Computed values

NiSi2 (Fm-3m), F migration by the interstitial mechanism by PBEsol on rescaled r²SCAN geometries (remark: not checked against measurements) => activation barrier for 3D migration neglecting zero-point vibrational energy 1.12 eV, ZPE-corrected 3D migration barrier (ZPE from r2SCAN) 1.12 eV